## gaseous OMCTS, name: octamethylcyclotetrasiloxane
ωB97X-D3(BJ) results
minimum Hirshfeld charge on a single CH3 group: -0.08 e
maximum Hirshfeld group charge q_max(CH3): -0.07 e
Hirshfeld atomic charge of each Si: 0.50 e
Hirshfeld atomic charge of each O: -0.35 e

## ScAl (space group Pm-3m), Al_Sc center
PBEsol + dilute-defect thermodynamics results
remark: not checked against measurements
apparent activation energy of defect formation at 300 °C in the perfectly stoichiometric compound: 0.99 eV
effective defect formation energy E_f,eff from the local Arrhenius slope of concentration at 300 °C, off-stoichiometric with 0.2 at.% excess Al: 0.00 eV
effective defect formation energy E_f,eff from the local Arrhenius slope of concentration at 300 °C, off-stoichiometric with 0.2 at.% excess Sc: 1.94 eV